First-principles data

Calculations on NaNbS₂ in P6₃/mmc, No. 194 (+3% biaxial strain in (101̄0), no Poisson relaxation) with GGA-PBE yield a lowest optical phonon at the zone centre (negative if imaginary) of 41.66 cm⁻¹.
With GGA-PBE, we obtain for Ga₂AlInO₆ in R3, No. 146 a formation energy of -2.0 eV per atom.
Calculations on Cu8O3S in P-42m (+2% uniaxial strain along [110], other dimensions held) with MACE-MPA-0+D3(BJ) (machine-learned potential) (remark: doubtful: it relaxed to a cell whose proportions differ from the given one's by over 8%) yield an energy relative to the unstrained cell of 1.427 meV/atom and a uniaxial stress, positive in tension of 1.587 GPa.
With rSCAN, we obtain for TiSn₂PtSe₈ in C2/m, No. 12 (remark: doubtful: it includes the strain energy of another functional's geometry) a formation energy of -0.6 eV per atom.